Simulation summary

When the H–vacancy complex in W in #223 (the lowest of the inequivalent W sites, vacancies in equilibrium, under 1 bar of H2, if no compound forms) is calculated with PBEsol on rescaled r2SCAN geometries (remark: not checked against measurements), the log₁₀ c_eq (dissolved H atoms per host atom, T = 100 °C) is -46.3, the log₁₀ c_eq (dissolved H atoms per host atom, T = 400 °C) is -26.9 and the log₁₀ c_eq (dissolved H atoms per host atom, T = 800 °C) is -17.8.